Simulation summary

r²SCAN predicts that CrCo2Ni in R-3m has a DOS(EF) of 0.85 per eV per atom.

r²SCAN predicts that In2SnSiP4 in Fmm2 has a DOS(EF) of 0.062 per eV per atom.